Calculated properties

formula	symmetry	system	method	E_strained − E_unstrained [meV per atom]	average of the two in-plane principal stresses (tension taken as positive) [GPa]
CePt4In	F-43m	-1% biaxial strain in the (001) plane	r²SCAN	2.689	-2.376